Simulation summary

The band of the bend of CH bonded to two C and O (2 modes per cell) at the reacting site after the step O-HfCl3* + iPrOH → O-HfCl2(OiPr)* + HCl (earlier: HfCl4 binds at O-H and loses Cl as HCl) on (101)-oriented alpha-cristobalite SiO2 with 4.9 Q3 Si-OH surface sites per nm² (1.6 nm² cell) was studied in r2SCAN+rVV10 (remark: such values missed their lab check in r2SCAN+rVV10; the product may have lower forms), where its intensity-weighted average harmonic wavenumber equals 1354 1/cm and its ν̃_harm with H replaced by ²H equals 1050 1/cm.